{"compound": "potassium tetrabromozincate (K2ZnBr4)", "space_group": "P2_1, No. 4", "method": "r2SCAN+rVV10", "piezoelectric coefficient e33 along the direction of its maximum [C/m2]": 0.40, "highest e31,f of a substrate-clamped film [C/m2]": 0.30, "largest ratio of the squared effective piezoelectric coefficient e31,f to the absolute permittivity [GPa]": 1.2}
{"compound": "CeZr2O6", "space_group": "Pca2_1, No. 29", "method": "DFT-PBEsol", "piezoelectric coefficient e33 along the direction of its maximum [C/m2]": 0.74, "piezoelectric charge coefficient d33 along the direction of its maximum [pC/N]": 1.4, "highest longitudinal piezoelectric g constant [mV m/N]": 4.6, "max. piezoelectric shear coefficient d_shear [pC/N]": 4.8, "hydrostatic piezoelectric strain constant [pC/N]": 3.6, "max. k_t² [%]": 0.5}
{"compound": "Sr4OI3Br3", "space_group": "P6_3mc, No. 186", "method": "DFT-r2SCAN", "piezoelectric coefficient e33 along the direction of its maximum [C/m2]": 0.19, "piezoelectric charge coefficient d33 along the direction of its maximum [pC/N]": 5.5, "highest longitudinal piezoelectric g constant [mV m/N]": 64.7, "max. piezoelectric shear coefficient d_shear [pC/N]": 12.7, "hydrostatic piezoelectric strain constant [pC/N]": 3.1, "max. k_t² [%]": 0.9}
{"compound": "MgAlSiN3", "space_group": "Cc, No. 9", "method": "DFT-PBEsol", "piezoelectric coefficient e33 along the direction of its maximum [C/m2]": 1.86, "piezoelectric charge coefficient d33 along the direction of its maximum [pC/N]": 8.5, "highest longitudinal piezoelectric g constant [mV m/N]": 74.1, "max. piezoelectric shear coefficient d_shear [pC/N]": 10.1, "hydrostatic piezoelectric strain constant [pC/N]": 1.7, "max. k_t² [%]": 10.8}
{"compound": "La3InS6", "space_group": "Pnn2", "method": "DFT-r2SCAN", "piezoelectric coefficient e33 along the direction of its maximum [C/m2]": 0.79, "piezoelectric charge coefficient d33 along the direction of its maximum [pC/N]": 7.5, "highest longitudinal piezoelectric g constant [mV m/N]": 38.3, "max. piezoelectric shear coefficient d_shear [pC/N]": 7.7, "hydrostatic piezoelectric strain constant [pC/N]": 7.3, "max. k_t² [%]": 2.9}
{"compound": "CsV3O6(TeO3)2", "space_group": "P6_3, No. 173", "method": "DFT-r2SCAN", "piezoelectric coefficient e33 along the direction of its maximum [C/m2]": 0.38, "piezoelectric charge coefficient d33 along the direction of its maximum [pC/N]": 3.3, "highest longitudinal piezoelectric g constant [mV m/N]": 29.3, "max. piezoelectric shear coefficient d_shear [pC/N]": 4.2, "hydrostatic piezoelectric strain constant [pC/N]": 9.0, "max. k_t² [%]": 1.8}
{"compound": "Ca7Mg5Te4O24", "space_group": "R3", "method": "DFT-r2SCAN", "piezoelectric coefficient e33 along the direction of its maximum [C/m2]": 2.97, "piezoelectric charge coefficient d33 along the direction of its maximum [pC/N]": 20.4, "highest longitudinal piezoelectric g constant [mV m/N]": 79.5, "max. piezoelectric shear coefficient d_shear [pC/N]": 17.8, "hydrostatic piezoelectric strain constant [pC/N]": 14.0, "max. k_t² [%]": 21.1}
{"compound": "Li2GeI4", "space_group": "Fmm2, No. 42", "method": "DFT-r2SCAN", "piezoelectric coefficient e33 along the direction of its maximum [C/m2]": 0.69, "piezoelectric charge coefficient d33 along the direction of its maximum [pC/N]": 28.4, "highest longitudinal piezoelectric g constant [mV m/N]": 133.1, "max. piezoelectric shear coefficient d_shear [pC/N]": 60.5, "hydrostatic piezoelectric strain constant [pC/N]": 19.4, "max. k_t² [%]": 7.6}
{"compound": "Na2H(OH)", "space_group": "Pm", "method": "DFT-PBEsol", "piezoelectric coefficient e33 along the direction of its maximum [C/m2]": 0.33, "piezoelectric charge coefficient d33 along the direction of its maximum [pC/N]": 12.1, "highest longitudinal piezoelectric g constant [mV m/N]": 106.8, "max. piezoelectric shear coefficient d_shear [pC/N]": 21.1, "hydrostatic piezoelectric strain constant [pC/N]": 5.7, "max. k_t² [%]": 2.7}
{"compound": "Li4(BH4)Cl3", "space_group": "Cc, No. 9", "method": "DFT-PBEsol", "piezoelectric coefficient e33 along the direction of its maximum [C/m2]": 0.33, "piezoelectric charge coefficient d33 along the direction of its maximum [pC/N]": 26.3, "highest longitudinal piezoelectric g constant [mV m/N]": 355.3, "max. piezoelectric shear coefficient d_shear [pC/N]": 39.1, "max. k_t² [%]": 6.1, "max. thickness-shear k² [%]": 16.9}
{"compound": "CsPbClF2", "space_group": "Amm2, No. 38", "method": "DFT-PBEsol", "piezoelectric coefficient e33 along the direction of its maximum [C/m2]": 0.51, "hydrostatic piezoelectric strain constant [pC/N]": 3.7, "max. k_t² [%]": 4.0, "lowest principal piezoelectric d coefficient (E ∥ polar axis) [pC/N]": -1.9, "highest e31,f of a substrate-clamped film [C/m2]": 0.98}
{"compound": "calcium metatantalate (CaTa2O6)", "space_group": "Pmc2_1, No. 26", "method": "DFT-PBEsol", "piezoelectric coefficient e33 along the direction of its maximum [C/m2]": 3.17, "piezoelectric charge coefficient d33 along the direction of its maximum [pC/N]": 14.1, "highest longitudinal piezoelectric g constant [mV m/N]": 29.2, "max. piezoelectric shear coefficient d_shear [pC/N]": 32.7, "hydrostatic piezoelectric strain constant [pC/N]": 2.1, "max. k_t² [%]": 8.8}
{"compound": "cesium lead fluoride (CsPbF3)", "space_group": "Cm, No. 8", "method": "DFT-PBEsol", "piezoelectric coefficient e33 along the direction of its maximum [C/m2]": 1.12}
{"compound": "lithium borohydride (LiBH4)", "space_group": "Cc, No. 9", "method": "DFT-r2SCAN", "piezoelectric coefficient e33 along the direction of its maximum [C/m2]": 0.54, "highest e31,f of a substrate-clamped film [C/m2]": 0.38, "largest ratio of the squared effective piezoelectric coefficient e31,f to the absolute permittivity [GPa]": 1.4}
{"compound": "Li2HgGeO4", "space_group": "I-42m, No. 121", "method": "DFT-PBEsol", "piezoelectric coefficient e33 along the direction of its maximum [C/m2]": 0.90, "piezoelectric charge coefficient d33 along the direction of its maximum [pC/N]": 9.0, "highest longitudinal piezoelectric g constant [mV m/N]": 78.0, "max. piezoelectric shear coefficient d_shear [pC/N]": 16.2, "hydrostatic piezoelectric strain constant [pC/N]": 0.0, "max. k_t² [%]": 4.9}
{"compound": "Na2PbSnF6", "space_group": "R3", "method": "DFT-PBEsol", "piezoelectric coefficient e33 along the direction of its maximum [C/m2]": 1.62, "hydrostatic piezoelectric strain constant [pC/N]": 29.7, "max. k_t² [%]": 38.4, "lowest principal piezoelectric d coefficient (E ∥ polar axis) [pC/N]": 8.1, "max. thickness-shear k² [%]": 65.1, "highest e31,f of a substrate-clamped film [C/m2]": 2.03}
{"compound": "LiY3SiSe6S", "space_group": "P2_1, No. 4", "method": "r2SCAN+rVV10", "piezoelectric coefficient e33 along the direction of its maximum [C/m2]": 1.51, "piezoelectric charge coefficient d33 along the direction of its maximum [pC/N]": 47.1, "highest longitudinal piezoelectric g constant [mV m/N]": 207.6, "max. piezoelectric shear coefficient d_shear [pC/N]": 52.1, "hydrostatic piezoelectric strain constant [pC/N]": 9.4, "max. k_t² [%]": 17.9}